DFT results

Calculations on adsorbed SiHF on the Si-terminated (011) surface of MnP-type RhSi (axis convention b < a < c) with rev-vdW-DF2 yield a shortest Si–Rh bond length between adsorbate and surface of 2.35 Å, a F–Si bond length in the adsorbate of 1.62 Å and a Si–H bond length in the adsorbate of 1.50 Å.

With rev-vdW-DF2, we obtain for SiH adsorbed on the Rh(211) surface a shortest Si–Rh bond length between adsorbate and surface of 2.38 Å and a Si–H bond length in the adsorbate of 1.51 Å.